the reaction CH3Br* → CH3* + Br* on Mo/N-terminated β-Mo2N(001) was studied in rev-vdW-DF2 (remark: a structure isn't fully relaxed), where its C-Br bond length in the transition state (breaking bond) equals 2.56 Å, its ν$_{imag}$ of the transition state (magnitude, slab frozen) equals 177 cm^-1, its total net Bader charge of the adsorbed species in the TS geometry equals -0.48 e and its ZPE correction to E$_{a}$,fwd equals -0.10 eV.